| Crystal | Space group | System | Method | Remark | Result |
|---|---|---|---|---|---|
| CaIrSi3 | I4mm | after r2SCAN structural relaxation | LAK + Boltzmann transport with a constant mean free path | not checked against measurements | transverse orbital magnetoresistance Δρ/ρ at Bλ = 100 T nm (averaged over three axes) 1.2 %; transverse orbital magnetoresistance Δρ/ρ at Bλ = 1000 T nm (averaged over three axes) 34 %; three-axis-averaged longitudinal orbital magnetoresistance at Bλ = 100 T·nm 0.43 %; three-axis-averaged longitudinal orbital magnetoresistance at Bλ = 1000 T·nm 13 % |
| near-interfacial V_O defect containing 2 added H atoms, a-Al2O3 on a-InGaZnO4 | - | 0.7 Å deep in a-InGaZnO4, measured from interface 2 | DFT (r2SCAN) | one site in one model; not checked against measurements | total binding energy with respect to 2 isolated H atoms (positive = stable), with the charge state held at 0 5.16 eV |
| alpha-Al2O3 | - | hafnium-for-aluminum substitution (HfAl) | DFT (r2SCAN) | - | r_min(Hf–O), charge state q = 0 2.01 Å; Δr(Hf) from the lattice site, q = 0 0.18 Å; r_min(Hf–O), charge state q = -1 2.01 Å; Δr(Hf) from the lattice site, q = -1 0.28 Å; r_min(Hf–O), charge state q = -2 2.02 Å; Δr(Hf) from the lattice site, q = -2 0.29 Å |
| gas-phase dissociative ionization e⁻ + Ir(hfac) → Ir + hfac⁺ (rearranged) + 2 e⁻ | - | hfac: hexafluoroacetylacetonato | B2GP-PLYP-D3(BJ)//ωB97X-D3(BJ) | not checked against measurements; includes a large, rough spin-orbit shift | thermochemical threshold E_th(0 K) 13.70 eV |
| amorphous mixed oxide of indium, gallium and zinc in the atomic proportions 2:3:1 | - | Ga atom (bonded to 4 O at 1.83 to 1.87 Å), undefected host, quenched structure no. 2 | HSE06 on r2SCAN geometries | such values missed their lab check; a learned potential made the glass | quadrupole interaction constant C_Q of the ⁷¹Ga nucleus 8.1 MHz |
| InP | - | boron–hydrogen complex (B_In–H_i), minimum-energy configuration at every charge state | DD-r2SCAN | - | ε(+/-) − E_v 1.02 eV; pressure coefficient of the (+1/-1) transition level relative to the valence band maximum -28 meV/GPa; pressure coefficient of the (+1/-1) transition level relative to the conduction band, as depth below the CBM 116 meV/GPa |
| the gas-phase reaction MgCl(NiPr2) → MgCl + NiPr2 | - | - | ωB97M(2)//PBE0-D3(BJ) | not checked against measurements | BDE at 298 K 292.1 kJ/mol |
| 2-atom Ag cluster on Ru(0001), with a full layer of H in fcc hollows | - | no chemical reaction with the support | r2SCAN+rVV10 | this method missed its lab check | energy of the heaped or upright form less the flat-lying form 0.98 eV |
| Te-substituted Si3Ge (P-4m2, 6.25% of Ge atoms replaced, dopant density 7.5×10²⁰ cm⁻³) | - | ordered alloy supercell, periodic charge-neutral doping, pristine r2SCAN lattice constants, SOC not included | HSE06 on r2SCAN geometries | this method missed its lab check | rigid-band conductivity effective mass of the pure host at the same free-electron density 0.446 m₀; unscreened Drude plasma frequency of the pure host with equivalent rigid-band electron doping 2.16 eV |
| missing O atom with Se added, near the boundary of amorphous SiO2 on amorphous InGaZnO4 (model 2) | - | 1.2 Å deep in a-InGaZnO4, measured from interface 1 | hybrid DFT (HSE06) | one site in one model; a metastable level; the glass itself may hold the carrier; includes a wider rearrangement of the stack; its depth differs with its charge; this method missed its lab check | thermodynamic charge-state transition energy (+2/+1) measured from the valence band top of amorphous InGaZnO4 2.11 eV |
| AlMe2(OiPr) adsorbed on β-Si3N4(0001) with 6.0 F and 6.0 NH per nm² | - | coverage 0.67 × 10¹⁴ cm⁻², molecular state | r2SCAN+rVV10 | at best metastable, as a reacted form is lower in r2SCAN+rVV10 | shortest adsorbate–surface Al–F distance 1.98 Å; min. d(H···O), H-bond with surface N-H as the donor 1.91 Å; largest-magnitude change in Al-O bond length on adsorption (signed) 0.039 Å; largest-magnitude change in Al-C bond length on adsorption (signed) 0.016 Å |
| gaseous In(EtCp)Me2 | - | name: (ethylcyclopentadienyl)dimethylindium | binary-encounter-Bethe (BEB) theory on Hartree-Fock orbitals with an ωB97M-V threshold | not checked against measurements | maximum of the total ionization cross section σ_ion(E) for electron collisions 26.4 Å²; electron energy at which the ionization cross section peaks 74 eV |